We ran hybrid DFT (HSE06) on hole transport in BiPdHo (No. 216) and found that its Seebeck coefficient at 600 K and a carrier concentration of 1e+18 cm⁻³ is 88 uV/K, its Seebeck coefficient at 600 K and a carrier concentration of 1e+19 cm⁻³ is 225 uV/K and its Seebeck coefficient at 600 K and a carrier concentration of 1e+20 cm⁻³ is 120 uV/K. When hole transport in AlInCa2S5 (No. 36) is calculated with HSE06+SOC, the maximum PF/τ at 300 K is 15 ×10¹⁰ W/(m K² s), the maximum PF/τ at 600 K is 26 ×10¹⁰ W/(m K² s) and the maximum PF/τ at 900 K is 34 ×10¹⁰ W/(m K² s).